Calculated properties

compound	case	functional	energy of the highest occupied state of the initial slab, referenced to vacuum [eV]	slab LUMO energy vs. vacuum before the reaction step [eV]	E_HOMO of the reacted slab (E_vac = 0, any gas product removed) [eV]	lowest unoccupied energy level of the slab relative to vacuum after the reaction step and removal of any gaseous product [eV]
hydroxylated (101) face of α-cristobalite (SiO₂) bearing 4.9 Q³ silanols per nm²	etch step (*O)SiCl3 + HF(g) → *OH + SiCl3F(g) (HF breaking the last Si-O back bond; once the site has reacted with 2 HCl), simulation cell of 1.63 nm²	r²SCAN+rVV10	-8.18	-1.56	-8.21	-1.53